DFT results

monoclinic lanthanum calcium oxoborate in #8, self-trapped electron by r²SCAN → energy gain upon self-trapping 0.71 eV, energy level below the conduction band minimum 2.67 eV, energy cost of the lattice distortion 1.96 eV
rhombohedral Sc3C in #166, (10-11) slab, terminated by Sc over Sc and C and, on the other side, terminated by Sc over C by r²SCAN → averaged surface energy E_surf 1.42 J m-2, mean tensile surface stress averaged over in-plane directions 0.9 N/m